Computed values

| Formula | Space group | Case | Functional | Remark | Magnetic moment [μB per atom] |
|---|---|---|---|---|---|
| V$_3$Sn$_5$Ge | #5 | - | DFT (PBEsol) | - | 0.12 |
| MnFe$_2$Ge | - | film, in (110) orientation,, about 8 Å thick | AM05 | - | 1.64 |
| barium hexafluoronickelate(IV) (BaNiF$_6$) | - | film, in (11$\bar{2}$0) orientation,, about 11 Å thick, with Br for the outermost F | optB88-vdW | - | 0.22 |
| VMnFeAl(110) | #216 | 8.0 Å film | DFT (PBEsol) | doubtful | 0.47 |
| NiTi2O5 | Cmcm | (001) surface, 14.8 Å film | hybrid DFT (HSE06) | - | 0.25 |
| Fe$_2$Ni$_7$(0001) | #162 | 18.1 Å film | r2SCAN+rVV10 | - | 1.22 |
| GdNiAl(10$\bar{1}$0) | #189 | 17.7 Å film | DFT (PBEsol) | - | 2.41 |
| Co$_2$Pd$_2$Ni(11$\bar{2}$0) | #160 | 3.9 Å film | HSE12s | doubtful: the run may have ended in a false, metastable or unconverged electronic or spin state | 1.18 |
| ScCoPdAl(110) | #216 | 8.7 Å film | DFT (r2SCAN) | - | 0.25 |
| Zr3Fe2Rh | - | (110) film, about 9 Å thick ({110} on the underlying cubic axes) | DFT (PBEsol) | - | 0.00 |
| NaVF$_4$(001) | #14 | 3.7 Å film | HISS | - | 0.33 |
| VPd$_2$Cu(110) | #123 | 3.8 Å film | DFT (r2SCAN) | - | 0.64 |
| Fe$_8$Co$_2$Pd$_4$CuNi | #139 | - | N12 | - | 1.60 |
| TlCoBiCl$_6$ | #149 | - | r2SCAN+rVV10 | - | 0.33 |
| CsCrSe$_2$(11$\bar{2}$0) | #166 | 9.6 Å film | HISS | - | 0.75 |
| PtPd3Ni4 | I4/mmm | (100) surface, 9.4 Å film | r2SCAN+rVV10 | - | 0.65 |
| Co$_2$PtNi | #139 | - | WC | - | 1.16 |
| Fe$_2$Ir$_3$Zn(110) | #123 | 5.7 Å film | hybrid DFT (HSE06) | - | 1.52 |
| CoNi2RuCu3 | Imm2 | - | vdW-DF | - | 0.39 |
| Fe$_5$Pd$_7$(100) | #12 | 13.2 Å film | DFT (PBEsol) | - | 1.42 |
| Fe2Pt2Ni5 | - | (100) film, about 12 Å thick (on the ordered crystal's own axes), with Co for the outermost Ni | DFT (r2SCAN) | - | 1.41 |
| Mn2As2O7 | C2/m | (110) surface, 5.2 Å film | BLYP+U | not the ground state | 0.91 |
| MnPt2Cu6 | C2/m | (100) surface, 10.5 Å film | DFT (PBEsol) | not the ground state | 0.43 |
| Mo$_2$Co$_5$Rh | #38 | - | HISS | - | 1.10 |
| Fe$_5$Si(10$\bar{1}$0) | #164 | 13.6 Å film | DFT (r2SCAN) | - | 2.02 |
| TiPd$_2$Sn | - | film, in (100) orientation,, about 8 Å thick ({110} on the underlying tetragonal axes), with Rh for the outermost Pd | hybrid DFT (HSE06) | - | 0.18 |
| CuZn$_2$P$_2$O$_8$ | #2 | - | PBEsol+SOC | - | 0.08 |
| MnRhCoGa(110) | #216 | 8.2 Å film | DFT (r2SCAN) | - | 1.30 |
| manganese(II) fluorosulfate (MnS$_2$O$_6$F$_2$) | #147 | - | LDA+U+SOC | - | 0.45 |
| NbFeGe | Pnma | (010) surface, 9.5 Å film | hybrid DFT (HSE06) | - | 0.86 |
| ScMnRh$_2$ | #225 | - | DFT (PBEsol) | - | 1.07 |
| HoAgTe$_2$(001) | #113 | 9.3 Å film | DFT (PBEsol) | - | 0.97 |